Task: estimate the DFT (PBEsol) result for ordered Mg0.5Zn0.5O (010) (C2/m) (7.5 Å film).
Answer: surface energy σ 1.95 J m⁻²

Q: What does PBEsol+D3 give for Se3S5 (Cm)?
A: The electronic DOS in a window of about ±0.4 eV centered on the Fermi energy is 0.440 states/eV per atom.

Q: What does PET-MAD-S 1.6 (machine-learned potential) give for Zr2GeSi3N8 (R3m)?
A: The Voigt–Reuss–Hill shear modulus is 93.95 GPa, the VRH Young's modulus is 246.8 GPa, the C11 is 365.1 GPa, the C12 is 190.2 GPa, the C13 is 137.3 GPa and the C33 is 334.9 GPa.

Q: What does DFT (PBEsol) give for an As substitutional on Si (next to 6 Ni and 4 Si) in ordered NiGe0.25Si0.75 (Pmm2) (8.33% As)?
A: The electronic DOS in a window of about ±0.4 eV centered on the Fermi energy is 0.351 states/eV per atom.

Experimentally, TiO2 (phase not stated) has a band gap of 3.0 eV (bulk).
Q: What does HSE03 give for pyrite-type TiO2?
A: The computed bandgap energy is 2.54 eV.

Q: What does GFN1-xTB (tight binding) give for ordered Si0.125Ge0.875 (P-43m)?
A: The highest Gamma-point phonon wavenumber of the calculated cell is 305.4 cm-1 and the alloy formation energy referenced to the Fd-3m phases of germanium and silicon is -19.14 meV atom⁻¹.

Task: estimate the DFT-LDA result for TiTaCo3Al3 (P-4m2).
Answer: electronic DOS in a window of about ±0.4 eV centered on the Fermi energy 1.050 states/eV per atom and maximum atom-resolved spin moment 0.005 μ_B

Q: What does PET-OMAD-S (machine-learned potential) give for the (111) surface of Pt3Hg (Pm-3m) (11.5 Å film)?
A: The surface energy σ is 1.17 J m⁻².

Task: estimate the r2SCAN meta-GGA result for LuS (10-10) (P63/mmc) (12.5 Å film).
Answer: surface energy σ 0.97 J m⁻²

Task: estimate the PET-MAD-S 1.6 (machine-learned potential) result for CuAl2SiN4 (11-20) (P-6m2) (4.7 Å film).
Answer: surface energy σ 2.07 J m⁻²

Q: What does PBE+D3(BJ) give for HfSSe (P3m1)?
A: The lattice parameter a is 3.656 Å and the length of lattice vector c is 5.929 Å.

Task: estimate the RPBE result for the (100) surface of SnSiO4 (P-421m) (6.8 Å film).
Answer: computed bandgap energy 1.90 eV

Q: What does PET-MAD-S 1.6 (machine-learned potential) give for the (001) facet of galena (PbS) (11.8 Å film)?
A: The surface energy σ is 0.16 J m⁻².

Q: What does DFT (PBEsol) give for ordered Sc0.5Ga0.5N (P3m1)?
A: The lattice parameter a is 3.358 Å, the length of lattice vector c is 5.222 Å, the volumetric mass density is 4.645 g/cm^3, the avg. NN distance r_NN is 1.984 Å and the shortest interatomic distance is 1.946 Å.

Task: estimate the r2SCAN meta-GGA result for ZrSnS4 (110) (Imma) (7.6 Å film).
Answer: ionization potential (IP) 6.35 eV

Q: What does DFT (PBEsol) give for a Co substitutional on Fe in rhombohedral BiFeO3 (1 in 6)?
A: The substitutional energy is 1.18 eV.